Rb2BiSbTe4 (P2/m), start: r²SCAN; GW (G0W0 from r²SCAN); calculated band gap Eg: 1.4 eV
SrOs2O6 (P-31m); r²SCAN; E_f: -1.7 eV atom⁻¹
Zr3Ni (Cmcm); phonons alone in PBEsol, at 300 K; electron mean free path at 300 K: 2.2 nm
Pb2DyTaO6 (R3); r²SCAN; E_f: -2.6 eV atom⁻¹
Sc2NCl2 (P-3m1); rev-vdW-DF2; net magnetic moment μ: 0.0 Bohr magnetons per atom
Sc3Ta3O2Se10 (P-1); r²SCAN+rVV10; E_f: -1.6 eV atom⁻¹
Fe8C (I4/mmm); r²SCAN; maximum on-site magnetic moment: 3.02 μ_B; saturation magnetic polarisation Js: 2.34 T; absolute DOS spin polarization at EF: 17 %; min(E_non-FM) − EFM: 136 meV per magnetic atom
NaCuHfSe3 (Cmcm); r²SCAN; high-frequency dielectric constant ε∞ (r2SCAN): 8.63
Tl2CuNbTe4 (C2); r²SCAN+rVV10; average volume per atom: 32 A^3/atom
sodium metasilicate (Na2SiO3) (Cc); HSE06; calculated band gap Eg: 5.8 eV
CsCl-type YPd; r²SCAN; density ρ: 7.56 g/cc; cohesive energy of the solid: 5.00 eV atom⁻¹; electronic DOS g(EF): 0.577 per eV per atom
LiLa4AgO8 (Cmmm); r²SCAN; E_f: -2.9 eV atom⁻¹
ordered Mg0.5Zn0.5 (Pm-3m); r²SCAN; average volume per atom: 17 A^3/atom
CoSc7I12 (R-3), temperature: 300; Boltzmann equation in PET-MAD, on a structure that the potential relaxed and DFT didn't; proportion of lattice thermal conductivity due to interband phonon tunnelling at 300 K (Boltzmann transport, machine-learned interatomic potential): 13 %; proportion of heat-carrying phonon scattering due to 4-phonon interactions at 300 K (Peierls-Boltzmann equation, machine-learning force field): 6 %; phonon MFP at 50% of cumulative κL at 300 K from the Boltzmann transport equation with an MLIP: 18.6 nm
tin(II) chloride fluoride (SnClF) (Pnma); the Bethe-Salpeter equation (on r²SCAN's bands); S1 exciton binding energy (BSE): 0.459 eV; energy of the first bright exciton relative to the lowest singlet exciton: 0.000 meV; energy of the first non-dark singlet exciton relative to the lowest singlet: 0.000 meV; total oscillator strength of the lowest bright exciton: 0.55 per nm³; oscillator strength of the first bright exciton along its strongest polarization direction: 1.7 per nm³; singlet–triplet energy gap ΔEST: 608.7 meV
K4RhPdC4 (P-3m1); r²SCAN+rVV10; calculated band gap Eg: 0.0 eV